{"compound": "LaAlTa2S8", "space_group": "C2", "method": "HSE06@PBE", "calculated smallest direct gap [eV]": 1.903}
{"compound": "CdHgSSe", "space_group": "Pmm2", "method": "Stillinger-Weber (force field)", "bulk modulus [GPa]": 58}
{"compound": "GaAlP2", "space_group": "Pmn2_1", "system": "-1.5% (001) biaxial strain", "method": "DFT-PBE", "volume [Å³ per atom]": 20.8}
{"compound": "NaCuO", "space_group": "I4/mmm", "system": "+1% biaxial strain in the (001) plane", "method": "DFT-PBEsol", "electron effective mass [electron masses]": 0.59}
{"compound": "Tl3ClBr2", "space_group": "P-6m2", "system": "+1.2% biaxial strain in the (0001) plane", "method": "PET-MAD-S 1.6 (machine-learned potential)", "energy relative to the unstrained cell [meV/atom]": 0.722, "mean in-plane stress, positive in tension [GPa]": 0.266}
{"compound": "3R-moly disulfide", "method": "PET-OMat-S+D3(BJ) (machine-learned potential)", "lowest optical phonon at the zone centre (negative if imaginary) [cm⁻¹]": 283.7}
{"compound": "cesium manganese triiodide (CsMnI3)", "space_group": "P6_3/mmc", "method": "DFT-HSE06", "calculated band gap [eV]": 3.99}
{"compound": "ScIn3Al2N6", "space_group": "P3m1", "method": "PET-OMAD-S (machine-learned potential)", "shear modulus (Hill average) [GPa]": 59.18, "Young's modulus (Hill average) [GPa]": 157.0, "elastic constant C11 [GPa]": 233.4, "elastic constant C12 [GPa]": 112.0, "elastic constant C13 [GPa]": 102.4, "elastic constant C33 [GPa]": 258.8}